Formula, Case, Functional, Remark, Result
GeSe₂ in the amorphous state, one NH3 molecule, transition-state theory on rev-vdW-DF2 on r2SCAN+rVV10 geometries, "not checked against measurements; a learned potential made the glass; may hold only below about 10^2 Pa; uncertain by an order of magnitude or more; a real film may be far more permeable; in some cells a lower path may be missing, or the top is approximate, as no saddle converged, or one of the path's saddles is unconfirmed, so the barrier may be too low", "base-10 logarithm of the dilute-gas permeability P in mol/(m s Pa) at 25 °C, median across 5 cells -19.7"
GeO₂ in the amorphous state, "one HF molecule, at one cell's bottleneck, in a ring of 11 Ge and 11 O atoms, centred 2.02 Å from the nearest atom of the undisturbed glass, closest contact H to O 1.41 Å", transition-state theory on r2SCAN+rVV10, not checked against measurements; a learned potential made the glass; may hold only below about 10^1 Pa; uncertain by an order of magnitude or more; a real film may be far more permeable, "log₁₀ gas permeability in mol·m/(m²·s·Pa), that cell, dilute limit, 25 °C -18.9"
Na₂Si₂O₅ in the amorphous state, "one H2O molecule, at one cell's bottleneck, in a ring of 1 Na, 6 Si and 7 O atoms, centred 1.18 Å from the nearest atom of the undisturbed glass, closest contact H to O 1.43 Å", transition-state theory on r2SCAN+rVV10, "not checked against measurements; a learned potential made the glass; bonds of the glass change; may hold only below about 10^-8 Pa; for the intact gas, which may also react with the glass; one of the path's saddles is unconfirmed, so the barrier may be too low; a lower path may be missing; uncertain by an order of magnitude or more; a real film may be far more permeable", "log₁₀ gas permeability in mol·m/(m²·s·Pa), that cell, dilute limit, 25 °C -19.3"
Hf₂Si₂O₅N₂ in the amorphous state, "one triplet O2 molecule, bottleneck of one cell, d(center–nearest atom) = 1.23 Å in the unperturbed host, guest–host d_min = 2.16 Å for O···Hf", transition-state theory on r2SCAN+rVV10, "not checked against measurements; a learned potential made the glass; bonds of the glass change; the search can miss sites where the gas takes an electron or reacts; for the intact gas, which may also react with the glass; what the saddle joins is unconfirmed; the gas is partly an ion, which semilocal DFT favours; some of the gas's spin passes to the glass; the top is approximate, as no saddle converged; uncertain by an order of magnitude or more; a real film may be far more permeable", "log₁₀ gas permeability in mol·m/(m²·s·Pa), that cell, dilute limit, 25 °C -55.0; log₁₀ gas permeability in mol·m/(m²·s·Pa), that cell, dilute limit, 200 °C -40.6; log₁₀ gas permeability in mol·m/(m²·s·Pa), that cell, dilute limit, 400 °C -33.3; log₁₀ gas permeability in mol·m/(m²·s·Pa), that cell, dilute limit, 900 °C -25.7"
LaAlO₃ in the amorphous state, one Kr atom, transition-state theory on r2SCAN+rVV10, "not checked against measurements; a learned potential made the glass; uncertain by an order of magnitude or more; a real film may be far more permeable; in some cells a lower path may be missing, or what the saddle joins is unconfirmed, or the barrier is only a lower bound for its path", "base-10 logarithm of the dilute-gas permeability P in mol/(m s Pa) at 25 °C, median across 5 cells -90.0; base-10 logarithm of the dilute-gas permeability P in mol/(m s Pa) at 200 °C, median across 5 cells -62.1; base-10 logarithm of the dilute-gas permeability P in mol/(m s Pa) at 400 °C, median across 5 cells -48.0"
"amorphous SiOCN (hydrogen content 11 at.%, cell composition Si₄₀O₄₀N₁₈C₁₀H₁₄)", "one He atom, at one cell's bottleneck, in a ring of 8 Si, 2 C, 1 N and 5 O atoms, centred 2.14 Å from the nearest atom of the undisturbed glass, closest contact He to H 2.19 Å", transition-state theory on r2SCAN+rVV10, not checked against measurements; the glass is a bond-switching model; uncertain by an order of magnitude or more; a real film may be far more permeable, "log₁₀ gas permeability in mol·m/(m²·s·Pa), that cell, dilute limit, 25 °C -18.2; log₁₀ gas permeability in mol·m/(m²·s·Pa), that cell, dilute limit, 200 °C -16.2; log₁₀ gas permeability in mol·m/(m²·s·Pa), that cell, dilute limit, 400 °C -15.2"
porous organosilicate glass (SiCOH) with a CH3:Si ratio of 2:3 (Si₂₇C₁₈O₄₅H₅₄ model), one NO molecule, transition-state theory on r2SCAN on r2SCAN+rVV10 geometries, "not checked against measurements; the glass is a bond-switching model; the search can miss sites where the gas takes an electron or reacts; uncertain by an order of magnitude or more; a real film may be far more permeable; in some cells the top is approximate, as no saddle converged, or a lower path may be missing", "base-10 logarithm of the dilute-gas permeability P in mol/(m s Pa) at 25 °C, median across 5 cells -13.0; base-10 logarithm of the dilute-gas permeability P in mol/(m s Pa) at 200 °C, median across 5 cells -12.9; base-10 logarithm of the dilute-gas permeability P in mol/(m s Pa) at 400 °C, median across 5 cells -12.9"